## magnesium germanium nitride (MgGeN2) (#122)
DFT (r2SCAN) results
highest hole effective mass in any crystal direction: 1.39 m0
energy separation between the highest and second-highest valence bands at the VBM k-point: 0.16 eV
smallest vertical gap to the next band up among states near the conduction band edge: 0.70 eV
smallest separation ΔE_min to the next band for near-edge hole states: 0.08 eV